Crystal & Case & Method & Remark & Result \\
\hline
gaseous Ag(PF3) & name: (trifluorophosphine)silver & binary-encounter-Bethe (BEB) theory on G0W0 levels//ωB97X-D3(BJ) & not checked against measurements & k$_{iz}$ (Maxwellian, T$_e$ = 2 eV) 8.3e-16 m³/s; k$_{iz}$ (Maxwellian, T$_e$ = 3 eV) 4e-15 m³/s; k$_{iz}$ (Maxwellian, T$_e$ = 5 eV) 1.9e-14 m³/s; k$_{iz}$ (Maxwellian, T$_e$ = 10 eV) 8.3e-14 m³/s \\
gaseous SiF3(NEt2) & name: (diethylamino)trifluorosilane & binary-encounter-Bethe (BEB) theory on G0W0 levels//ωB97X-D3(BJ) & not checked against measurements & k$_{iz}$ (Maxwellian, T$_e$ = 2 eV) 2.2e-16 m³/s; k$_{iz}$ (Maxwellian, T$_e$ = 3 eV) 2.1e-15 m³/s; k$_{iz}$ (Maxwellian, T$_e$ = 5 eV) 1.7e-14 m³/s; k$_{iz}$ (Maxwellian, T$_e$ = 10 eV) 1e-13 m³/s \\
gaseous Rh(SiH3)(CO)3 & name: tricarbonyl(silyl)rhodium & binary-encounter-Bethe (BEB) theory on G0W0 levels//ωB97X-D3(BJ) & not checked against measurements & k$_{iz}$ (Maxwellian, T$_e$ = 2 eV) 6.8e-16 m³/s; k$_{iz}$ (Maxwellian, T$_e$ = 3 eV) 4.8e-15 m³/s; k$_{iz}$ (Maxwellian, T$_e$ = 5 eV) 2.8e-14 m³/s; k$_{iz}$ (Maxwellian, T$_e$ = 10 eV) 1.4e-13 m³/s \\
gaseous Zr(NEt2)2 & name: bis(diethylamido)zirconium & binary-encounter-Bethe (BEB) theory on G0W0 levels//ωB97X-D3(BJ) & not checked against measurements; a ground state's spin is unsure; spin-contaminated & k$_{iz}$ (Maxwellian, T$_e$ = 2 eV) 4.6e-15 m³/s; k$_{iz}$ (Maxwellian, T$_e$ = 3 eV) 1.9e-14 m³/s; k$_{iz}$ (Maxwellian, T$_e$ = 5 eV) 7.6e-14 m³/s; k$_{iz}$ (Maxwellian, T$_e$ = 10 eV) 3e-13 m³/s \\
gaseous TaF2 & name: tantalum difluoride & binary-encounter-Bethe (BEB) theory on Hartree-Fock orbitals with an ωB97M-V threshold & not checked against measurements; a ground state's spin is unsure & k$_{iz}$ (Maxwellian, T$_e$ = 2 eV) 4.2e-16 m³/s; k$_{iz}$ (Maxwellian, T$_e$ = 3 eV) 2.4e-15 m³/s \\
gaseous MoCp2H & name: bis(cyclopentadienyl)hydridomolybdenum & binary-encounter-Bethe (BEB) theory on G0W0 levels//ωB97X-D3(BJ) & not checked against measurements & k$_{iz}$ (Maxwellian, T$_e$ = 2 eV) 2.8e-15 m³/s; k$_{iz}$ (Maxwellian, T$_e$ = 3 eV) 1.4e-14 m³/s; k$_{iz}$ (Maxwellian, T$_e$ = 5 eV) 6.4e-14 m³/s; k$_{iz}$ (Maxwellian, T$_e$ = 10 eV) 2.7e-13 m³/s \\
gaseous NbF4(OtBu) & name: (tert-butoxo)tetrafluoroniobium & binary-encounter-Bethe (BEB) theory on Hartree-Fock orbitals with an ωB97M-V threshold & not checked against measurements & k$_{iz}$ (Maxwellian, T$_e$ = 2 eV) 9.6e-17 m³/s; k$_{iz}$ (Maxwellian, T$_e$ = 3 eV) 1.2e-15 m³/s; k$_{iz}$ (Maxwellian, T$_e$ = 5 eV) 1.1e-14 m³/s; k$_{iz}$ (Maxwellian, T$_e$ = 10 eV) 8.3e-14 m³/s \\
gaseous WO(OMe) & name: methoxooxotungsten & binary-encounter-Bethe (BEB) theory on G0W0 levels//ωB97X-D3(BJ) & not checked against measurements & k$_{iz}$ (Maxwellian, T$_e$ = 2 eV) 4.9e-16 m³/s; k$_{iz}$ (Maxwellian, T$_e$ = 3 eV) 3.3e-15 m³/s; k$_{iz}$ (Maxwellian, T$_e$ = 5 eV) 1.9e-14 m³/s; k$_{iz}$ (Maxwellian, T$_e$ = 10 eV) 8.8e-14 m³/s \\
gaseous AsN & name: arsenic mononitride & binary-encounter-Bethe (BEB) theory on Hartree-Fock orbitals with an ωB97M-V threshold & not checked against measurements & k$_{iz}$ (Maxwellian, T$_e$ = 2 eV) 1.6e-16 m³/s; k$_{iz}$ (Maxwellian, T$_e$ = 3 eV) 1.4e-15 m³/s; k$_{iz}$ (Maxwellian, T$_e$ = 5 eV) 8.9e-15 m³/s \\
gaseous SeH(CF3) & name: hydrido(trifluoromethyl)selenium & binary-encounter-Bethe (BEB) theory on G0W0 levels//ωB97X-D3(BJ) & not checked against measurements & k$_{iz}$ (Maxwellian, T$_e$ = 2 eV) 1.6e-16 m³/s; k$_{iz}$ (Maxwellian, T$_e$ = 3 eV) 1.3e-15 m³/s; k$_{iz}$ (Maxwellian, T$_e$ = 5 eV) 9.1e-15 m³/s; k$_{iz}$ (Maxwellian, T$_e$ = 10 eV) 5.2e-14 m³/s \\
gaseous RuBr(CO)2 & name: bromodicarbonylruthenium & binary-encounter-Bethe (BEB) theory on G0W0 levels//ωB97X-D3(BJ) & not checked against measurements & k$_{iz}$ (Maxwellian, T$_e$ = 2 eV) 5.5e-16 m³/s; k$_{iz}$ (Maxwellian, T$_e$ = 3 eV) 4.1e-15 m³/s; k$_{iz}$ (Maxwellian, T$_e$ = 5 eV) 2.4e-14 m³/s; k$_{iz}$ (Maxwellian, T$_e$ = 10 eV) 1.1e-13 m³/s \\
gaseous Bi(OtBu)3 & name: tris(tert-butoxo)bismuth & binary-encounter-Bethe (BEB) theory on G0W0 levels//ωB97X-D3(BJ) & not checked against measurements & k$_{iz}$ (Maxwellian, T$_e$ = 2 eV) 9.8e-16 m³/s; k$_{iz}$ (Maxwellian, T$_e$ = 3 eV) 8.4e-15 m³/s; k$_{iz}$ (Maxwellian, T$_e$ = 5 eV) 5.7e-14 m³/s; k$_{iz}$ (Maxwellian, T$_e$ = 10 eV) 3.1e-13 m³/s \\
gaseous Cu(acac)(py) & name: (acetylacetonato)(pyridine)copper & binary-encounter-Bethe (BEB) theory on G0W0 levels//ωB97X-D3(BJ) & not checked against measurements & k$_{iz}$ (Maxwellian, T$_e$ = 2 eV) 1.4e-15 m³/s; k$_{iz}$ (Maxwellian, T$_e$ = 3 eV) 8.6e-15 m³/s; k$_{iz}$ (Maxwellian, T$_e$ = 5 eV) 4.8e-14 m³/s; k$_{iz}$ (Maxwellian, T$_e$ = 10 eV) 2.3e-13 m³/s \\
gaseous AsF2Br & name: bromodifluoroarsine & binary-encounter-Bethe (BEB) theory on G0W0 levels//ωB97X-D3(BJ) & not checked against measurements & k$_{iz}$ (Maxwellian, T$_e$ = 2 eV) 1.5e-16 m³/s; k$_{iz}$ (Maxwellian, T$_e$ = 3 eV) 1.5e-15 m³/s; k$_{iz}$ (Maxwellian, T$_e$ = 5 eV) 1.1e-14 m³/s; k$_{iz}$ (Maxwellian, T$_e$ = 10 eV) 6e-14 m³/s \\
gaseous Cr(CO)4(PMe3) & name: tetracarbonyl(trimethylphosphine)chromium & binary-encounter-Bethe (BEB) theory on G0W0 levels//ωB97X-D3(BJ) & not checked against measurements & k$_{iz}$ (Maxwellian, T$_e$ = 2 eV) 1.3e-15 m³/s; k$_{iz}$ (Maxwellian, T$_e$ = 3 eV) 7.4e-15 m³/s; k$_{iz}$ (Maxwellian, T$_e$ = 5 eV) 4e-14 m³/s; k$_{iz}$ (Maxwellian, T$_e$ = 10 eV) 2e-13 m³/s \\
gaseous ClOF & name: fluorooxochlorine & binary-encounter-Bethe (BEB) theory on G0W0 levels//ωB97X-D3(BJ) & not checked against measurements & k$_{iz}$ (Maxwellian, T$_e$ = 2 eV) 5.8e-17 m³/s; k$_{iz}$ (Maxwellian, T$_e$ = 3 eV) 5.8e-16 m³/s; k$_{iz}$ (Maxwellian, T$_e$ = 5 eV) 4.7e-15 m³/s; k$_{iz}$ (Maxwellian, T$_e$ = 10 eV) 3e-14 m³/s \\